crystal; symmetry; theory; result
V2AlB6; R-3m; PBE; "volumetric mass density 4.46 g/cm3; signed distance to the hull of all other phases (positive above) 23 meV/atom; energy of cohesion 6.23 eV/atom; total DOS at the Fermi energy 0.38 per eV per atom"
Li4IrO4; I4/m, #87; r²SCAN; "volumetric mass density 5.03 g/cm3; signed distance to the hull of all other phases (positive above) 23 meV/atom; energy of cohesion 4.44 eV/atom"